DFT results

* Ba2RuPbO6 (P4/mmm), +3.6% uniaxial strain along [100]: SevenNet-0 (machine-learned potential) atomic volume 15.6 Å3/atom
* Si2GeO6 (C222), +2% biaxial strain parallel to (100), zero out-of-plane strain: DFT (PBEsol) average nearest-neighbor distance ⟨d_NN⟩ 1.644 angstrom, shortest bond length from Ge to its first coordination sphere 1.748 angstrom, maximum first-shell Ge–neighbour separation r_max 1.748 angstrom
* Ta4CN3 (R-3m), under 2.5 GPa pressure: CHGNet 0.3.0 (machine-learned potential) atomic volume 10.9 Å3/atom
* LiC6 (P6/mmm): GFN1-xTB (tight binding) average DOS within approximately ±0.2 eV of the Fermi level 0.190 states/eV per atom
* Pt4SSe4Te3 (Cm), +3.6% biaxial strain in the (001) plane, other dimensions held: PBE+D3(BJ) (remark: doubtful) average DOS within approximately ±0.4 eV of the Fermi level 0.327 states/eV per atom
* Ni3Cu3Sn2 (R-3m): DFT (LDA) (remark: doubtful: it includes the strain energy of another functional's geometry) formation energy from the elements 0.03 eV atom⁻¹
* Li6SbBi (R-3m), (0001) in-plane biaxial strain of -0.5%: DFT (PBEsol) frequency of the lowest Γ-point optical mode (negative values denote imaginary frequencies) 58.44 cm⁻¹
* BiFe2AlO6 (R3), -2.4% biaxial strain in the (0001) plane, other dimensions held: DFT (PBE) magnetic moment 0.00 μB per atom